When gallium-site iron adjacent to nitrogen-site sulfur (Fe<sub>Ga</sub>–S<sub>N</sub>) in GaN (charge 0, spin 2, about Cs symmetry) is calculated with HSE06, the total spin population on the Fe atoms is 3.58 electrons, the total spin population on the Ga atoms is 0.07 electrons, the total spin population on the N atoms is 0.29 electrons and the total spin population on the S atoms is 0.05 electrons.